We ran r²SCAN+rVV10 on Sr3K2Br8 (C2/m) and found that its Pugh's ratio B/G is 3.36, its longitudinal sound velocity is 2.54 km/s, its shear-wave speed c_s is 1.17 km/s, its average sound velocity is 1.32 km/s, its T_Debye is 115 K and its glass limit of κ_lat is 0.23 W m⁻¹ K⁻¹.

We ran r²SCAN on RuSc3Si3 (C2/m) (remark: metallic, and in good metals electrons carry most of the heat) and found that its Pugh's ratio B/G is 1.57, its longitudinal sound velocity is 7.21 km/s, its shear-wave speed c_s is 4.23 km/s, its average sound velocity is 4.69 km/s, its T_Debye is 539 K and its glass limit of κ_lat is 1.3 W m⁻¹ K⁻¹.